First-principles data

Task: estimate the PBEsol result for Y/V co-substituted rutile TiO2 (1 Y and 1 V per 8 f.u., each replacing one Ti) (lowest-energy config. found, stress = 0, SG Cm, ideal rutile axes, a ≤ b) (remark: the same calculation in PBEsol on the r2SCAN+rVV10 structure missed its lab check; functionals give different forms of the rutile cell).
Answer: optical permittivity along a 6.15, optical permittivity along b 6.15 and optical permittivity along c 6.92

Q: What does PBEsol give for Ruddlesden-Popper Sr3Ti2O7 with 1 Hf for Ti in 2 formula units (stress-free, space group C2, the ideal Ruddlesden-Popper cell's axes a ≤ b) (remark: the same calculation in PBEsol on the r2SCAN+rVV10 structure missed its lab check; its symmetry isn't settled)?
A: The optical permittivity along a is 5.15, the optical permittivity along b is 5.15 and the optical permittivity along c is 4.99.

Q: What does PBEsol on r2SCAN+rVV10 geometries give for TiO2 in the rutile structure with Si occupying 1 of the Ti sites in 8 formula units ((110) film, 0% biaxial strain, space group C2/m, ideal rutile axes with a ≤ b) (remark: this method missed its lab check; for one orientation of the dopants)?
A: The optical permittivity along a is 6.72, the optical permittivity along b is 6.72 and the optical permittivity along c is 8.04.

Q: What does PBEsol on r2SCAN+rVV10 geometries give for perovskite SrTiO3 with 1 Ti replaced by Zr in a supercell of 4 formula units (coherently strained (110) film, biaxial ε_∥ = -2%, P1 symmetry, referred to pseudocubic axes with b ≥ a) (remark: this method missed its lab check; for one orientation of the dopants)?
A: The optical permittivity along a is 5.62, the optical permittivity along b is 5.63 and the optical permittivity along c is 5.75.

Q: What does PBEsol on r2SCAN+rVV10 geometries give for perovskite BaTiO3 ((001) film at +3% biaxial strain, space group Amm2, pseudocubic axes a ≤ b) (remark: this method missed its lab check)?
A: The optical permittivity along a is 5.35, the optical permittivity along b is 5.35 and the optical permittivity along c is 5.99.

Task: estimate the LDA result for TiO2 (anatase, 8 f.u.) with Sc on 2 of the Ti sites and Cl on 2 of the O sites (lowest-energy config. found, stress σ = 0, s.g. P1, ideal anatase axes a ≤ b) (remark: the same calculation in PBEsol on the r2SCAN+rVV10 structure missed its lab check).
Answer: optical permittivity along a 5.47, optical permittivity along b 5.52 and optical permittivity along c 4.61

Q: What does PBEsol give for BaSnO3 with the perovskite structure (pseudomorphic (001) layer, equibiaxial strain -2%, crystal symmetry I4/mcm, pseudocubic axis convention a ≤ b) (remark: the same calculation in PBEsol on the r2SCAN+rVV10 structure missed its lab check)?
A: The optical permittivity along a is 4.84, the optical permittivity along b is 4.84 and the optical permittivity along c is 4.92.

Q: What does LDA give for Be-doped rock-salt MgO (2 Be replacing Mg in 16 formula units) (one quasi-random cell, (111) film clamped to the lattice of VN, space group P1, pseudocubic axes a ≤ b ≤ c) (remark: the same calculation in PBEsol on the r2SCAN+rVV10 structure missed its lab check)?
A: The optical permittivity along a is 3.14, the optical permittivity along b is 3.12 and the optical permittivity along c is 3.12.

Task: estimate the LDA result for perovskite SrTiO3 with 4 Ti replaced by Hf in a supercell of 8 formula units (one SQS supercell, zero stress, Cc symmetry, a_pc ≤ b_pc ≤ c_pc) (remark: the same calculation in PBEsol on the r2SCAN+rVV10 structure missed its lab check; its symmetry isn't settled).
Answer: optical permittivity along a 5.19, optical permittivity along b 5.16 and optical permittivity along c 5.16

Task: estimate the PBEsol result for perovskite SrTiO3 with 2 Sr replaced by Ca in a supercell of 8 formula units (single quasirandom supercell optimized at zero stress, Pmm2, pseudocubic axes ordered a ≤ b ≤ c) (remark: the same calculation in PBEsol on the r2SCAN+rVV10 structure missed its lab check).
Answer: optical permittivity along a 6.20, optical permittivity along b 6.18 and optical permittivity along c 5.84

Q: What does PBEsol on r2SCAN+rVV10 geometries give for rutile TiO2 with 2 In for Ti and 1 O vacancy in 12 formula units (lowest arrangement found, stress-free, space group Pm, the ideal rutile cell's axes a ≤ b) (remark: this method missed its lab check; the rutile cell can't hold a distortion that may lower it)?
A: The optical permittivity along a is 6.14, the optical permittivity along b is 6.14 and the optical permittivity along c is 6.87.

Task: estimate the PBEsol result for Ruddlesden-Popper Sr2ZrO4 ((001) film at +2% biaxial strain, space group P42/ncm, the ideal Ruddlesden-Popper cell's axes a ≤ b) (remark: the same calculation in PBEsol on the r2SCAN+rVV10 structure missed its lab check).
Answer: optical permittivity along a 4.20, optical permittivity along b 4.20 and optical permittivity along c 4.13

Q: What does r2SCAN+rVV10 give for anatase-type TiO2 containing 1 interstitial H and 1 Ti-site Sc for every 8 formula units (most stable configuration found, fully relaxed cell, Cm symmetry, parent anatase axes a ≤ b) (remark: not checked against measurements; from finite fields, so perhaps 2-3% low)?
A: The optical permittivity along a is 5.81, the optical permittivity along b is 5.46 and the optical permittivity along c is 5.33.

Q: What does PBEsol give for rutile TiO2 with 2 Ti replaced by Gd and 1 oxygen vacancy in a supercell of 16 formula units (most stable configuration found, cell and ions fully relaxed, P1 symmetry, ideal rutile axes (a ≤ b)) (remark: the same calculation in PBEsol on the r2SCAN+rVV10 structure missed its lab check; the rutile cell is partly reconstructed; the rutile cell can't hold a distortion that may lower it)?
A: The optical permittivity along a is 6.20, the optical permittivity along b is 6.10 and the optical permittivity along c is 7.03.

Q: What does LDA give for TiO2 (rutile) ((111) film, -2% biaxial strain, space group C2/m, ideal rutile axes with a ≤ b) (remark: the same calculation in PBEsol on the r2SCAN+rVV10 structure missed its lab check)?
A: The optical permittivity along a is 7.56, the optical permittivity along b is 7.56 and the optical permittivity along c is 8.75.

Q: What does PBEsol give for perovskite SrTiO3 with 1 In for Ti and 1 interstitial H in 8 formula units (lowest arrangement found, stress-free, space group P1, pseudocubic axes a ≤ b ≤ c) (remark: the same calculation in PBEsol on the r2SCAN+rVV10 structure missed its lab check)?
A: The optical permittivity along a is 5.68, the optical permittivity along b is 5.44 and the optical permittivity along c is 5.39.

Q: What does PBEsol on r2SCAN+rVV10 geometries give for a perovskite-type SrTiO3/SrZrO3 superlattice with (001) interfaces (1 and 1 cation planes in turn, stress-free, space group Pc, pseudocubic axes a ≤ b) (remark: this method missed its lab check)?
A: The optical permittivity along a is 5.12, the optical permittivity along b is 5.12 and the optical permittivity along c is 5.29.

Task: estimate the PBEsol result for rutile TiO2 with 2 Ti replaced by Al and 1 oxygen vacancy in a supercell of 16 formula units (epitaxial (100) film at a biaxial strain of +1%, most stable of the arrangements tested, P1 structure, in the ideal rutile frame) (remark: the same calculation in PBEsol on the r2SCAN+rVV10 structure missed its lab check; the rutile cell can't hold a distortion that may lower it).
Answer: optical permittivity along a 6.09, optical permittivity along b 6.22 and optical permittivity along c 7.42

Task: estimate the PBEsol on r2SCAN+rVV10 geometries result for LaScO3 with the perovskite structure ((110) epilayer, -2% equibiaxial strain, Pnma, pseudocubic axes chosen so that a ≤ b) (remark: this method missed its lab check).
Answer: optical permittivity along a 5.13, optical permittivity along b 5.13 and optical permittivity along c 5.00

Task: estimate the PBEsol result for perovskite CaHfO3 ((001) film at 0% biaxial strain, space group Pnma, pseudocubic axes a ≤ b) (remark: the same calculation in PBEsol on the r2SCAN+rVV10 structure missed its lab check; functionals give different space groups).
Answer: optical permittivity along a 4.46, optical permittivity along b 4.39 and optical permittivity along c 4.46

Q: What does PBEsol give for perovskite SrTiO3 with 3 Sr replaced by Ba in a supercell of 4 formula units (lowest arrangement found, (001) film clamped to the lattice of SrRuO3, space group P4mm, pseudocubic axes a ≤ b) (remark: the same calculation in PBEsol on the r2SCAN+rVV10 structure missed its lab check; for one orientation of the dopants)?
A: The optical permittivity along a is 6.33, the optical permittivity along b is 6.33 and the optical permittivity along c is 5.56.

Q: What does PBEsol give for the layered Ruddlesden-Popper perovskite Sr5Ti4O13 ((001) film at +0.5% biaxial strain, space group Cc, the ideal Ruddlesden-Popper cell's axes a ≤ b) (remark: the same calculation in PBEsol on the r2SCAN+rVV10 structure missed its lab check)?
A: The optical permittivity along a is 5.78, the optical permittivity along b is 5.78 and the optical permittivity along c is 5.66.

Q: What does LDA give for a rutile TiO2 supercell (12 formula units) with 2 Zn and 4 Ta substituting for Ti atoms (lowest arrangement found, stress-free, space group Cmm2, the ideal rutile cell's axes a ≤ b) (remark: the same calculation in PBEsol on the r2SCAN+rVV10 structure missed its lab check)?
A: The optical permittivity along a is 6.40, the optical permittivity along b is 6.40 and the optical permittivity along c is 6.70.

Task: estimate the LDA result for an anatase TiO2 supercell of 16 formula units with 2 Ti replaced by B and 1 O vacancy (lowest-energy arrangement identified, zero stress, space group P-1, ideal anatase cell setting with a ≤ b) (remark: the same calculation in PBEsol on the r2SCAN+rVV10 structure missed its lab check).
Answer: optical permittivity along a 6.04, optical permittivity along b 5.73 and optical permittivity along c 5.57

Q: What does LDA give for a rocksalt-structured SrO/BaO superlattice with (001) interfaces (alternating 3 and 1 cation layers, zero stress, space group P4/mmm, pseudocubic axes with a ≤ b) (remark: the same calculation in PBEsol on the r2SCAN+rVV10 structure missed its lab check)?
A: The optical permittivity along a is 3.99, the optical permittivity along b is 3.99 and the optical permittivity along c is 3.98.

Task: estimate the LDA result for the anatase polymorph of TiO2 ((001) film strained 50% of the way to the lattice of SrRuO3, space group I41/amd, the ideal anatase cell's axes a ≤ b) (remark: the same calculation in PBEsol on the r2SCAN+rVV10 structure missed its lab check).
Answer: optical permittivity along a 6.94, optical permittivity along b 6.94 and optical permittivity along c 6.40

Task: estimate the PBEsol result for rutile TiO2 with 1 Al for Ti and 1 Ta for Ti in 16 formula units (lowest arrangement found, stress-free, space group Fmmm, the ideal rutile cell's axes a ≤ b) (remark: the same calculation in PBEsol on the r2SCAN+rVV10 structure missed its lab check).
Answer: optical permittivity along a 6.91, optical permittivity along b 6.91 and optical permittivity along c 8.26

Task: estimate the LDA result for an anatase TiO2 supercell of 8 formula units with 2 Ti replaced by Nd and 1 O vacancy (lowest-energy config. found, stress σ = 0, s.g. P1, ideal anatase axes a ≤ b) (remark: the same calculation in PBEsol on the r2SCAN+rVV10 structure missed its lab check; the anatase cell is probably only metastable; the anatase cell is partly reconstructed).
Answer: optical permittivity along a 5.29, optical permittivity along b 5.00 and optical permittivity along c 5.05

Task: estimate the LDA result for perovskite LaLuO3 ((001) film at 0% biaxial strain, space group Pnma, pseudocubic axes a ≤ b) (remark: the same calculation in PBEsol on the r2SCAN+rVV10 structure missed its lab check).
Answer: optical permittivity along a 4.73, optical permittivity along b 4.52 and optical permittivity along c 4.74

Q: What does PBEsol give for rutile TiO2 with 2 Ti replaced by Al and 1 oxygen vacancy in a supercell of 8 formula units (stress-free monoclinic Cm structure, one SQS configuration, indexed on the ideal rutile cell with a ≤ b) (remark: the same calculation in PBEsol on the r2SCAN+rVV10 structure missed its lab check)?
A: The optical permittivity along a is 5.72, the optical permittivity along b is 5.72 and the optical permittivity along c is 6.31.

Q: What does PBEsol give for a perovskite SrTiO3 supercell of 8 formula units with 2 Sr replaced by Y and another 1 Sr removed (lowest arrangement found, stress-free, space group Pmm2, pseudocubic axes a ≤ b ≤ c) (remark: the same calculation in PBEsol on the r2SCAN+rVV10 structure missed its lab check)?
A: The optical permittivity along a is 6.00, the optical permittivity along b is 6.02 and the optical permittivity along c is 5.13.

Q: What does LDA give for rutile TiO2 ((100) film strained 25% of the way to the lattice of MoO2, space group Pnnm, the ideal rutile cell's axes) (remark: the same calculation in PBEsol on the r2SCAN+rVV10 structure missed its lab check)?
A: The optical permittivity along a is 7.27, the optical permittivity along b is 7.38 and the optical permittivity along c is 8.86.